Al-terminated C15 Al2Sc(111) with a flat, clean surface, cut with its top layer 1.64 Å above the next (Sc) layer, primitive surface cell by PBEsol + Boltzmann transport (remark: the same calculation in r2SCAN missed its lab check on pure metals) → fraction of drift momentum lost in surface scattering, 1 - p (0 if specular) 0.498, (ρ − ρ_bulk)·d per surface of a thick film 13.28 μΩ cm nm, 1 - p, unrelaxed (0 for a specular surface) 0.493, resistivity increase due to surface scattering times film thickness, per surface, for thick films with specularity set to zero 26.65 μΩ cm nm